Within transition-state theory on r2SCAN+rVV10, tris(methylcyclopentadienyl)yttrium adsorbed on a full inhibitor layer of butanethiol (bound by BuSH + OH* → C4H9S* + H2O; 3.3 per nm²) on OH-terminated amorphous HfO₂ (6.7 OH nm⁻²) (A = 1.19 nm² per cell) (remark: not checked against measurements; crowded by its periodic images; one patch of a glass that a learned potential made; with estimated vibrations) is found to have a Arrhenius activation energy of molecular desorption (250 °C) of 0.81 eV, a log10 of the prefactor of molecular desorption in s⁻¹ (250 °C) of 18.2, a log10 of the rate constant of molecular desorption in s⁻¹ (150 °C) of 8.6, a log10 of the rate constant of molecular desorption in s⁻¹ (250 °C) of 10.4 and a log10 of the rate constant of molecular desorption in s⁻¹ (350 °C) of 11.7. Within transition-state theory on optB88-vdW//r2SCAN+rVV10, tetrakis(dimethylamido)hafnium adsorbed on a full inhibitor layer of phenylphosphonic acid (bound by PhPO3H2 → PC6H6O3* + ½ H2; 2.0 per nm²) on bare tungsten(110) (A = 1.48 nm² per cell) (remark: not checked against measurements; with estimated vibrations) is found to have a Arrhenius activation energy of molecular desorption (250 °C) of 1.01 eV, a log10 of the rate constant of molecular desorption in s⁻¹ (150 °C) of 7.1, a log10 of the rate constant of molecular desorption in s⁻¹ (250 °C) of 9.4 and a log10 of the rate constant of molecular desorption in s⁻¹ (350 °C) of 10.9. Within r2SCAN+rVV10, tricarbonyl(trimethylenemethane)ruthenium adsorbed on a full inhibitor layer of butylsilane (bound by SiH3(nBu) → SiC4H11* + ½ H2; 5.6 per nm²), less one molecule per cell, on bare TiN(100) (1.78 nm² cell) is found to have a shortest distance from the molecule's H to an inhibitor's H of 2.23 Å, a height of the precursor's Ru above the undisturbed layer's top heavy atom of 1.9 Å and a net Bader charge of the adsorbed molecule of -0.02 e. The reaction Ru(tmm)(CO)3 → Ru(tmm)(CO)2* + CO (Ru(tmm)(CO)3 = tricarbonyl(trimethylenemethane)ruthenium) at a full inhibitor layer of (dimethylamino)dimethyl(octyl)silane (bound by SiMe2(nOct)(NMe2) + H* → SiC10H23* + C2H7N; 2.8 per nm²) on OH-terminated amorphous SiO₂ (4.1 OH nm⁻²) (at a gas pressure of 10 Pa, in a 1.45 nm² simulation cell) was studied in transition-state theory on rev-vdW-DF2//r2SCAN+rVV10 (remark: not checked against measurements; from a constrained structure, not a true saddle; one patch of a glass that a learned potential made; the slab has a lower form; with estimated vibrations), where its log10 of the rate constant of the reaction from the adsorbed state in s⁻¹ (250 °C) equals -30.4.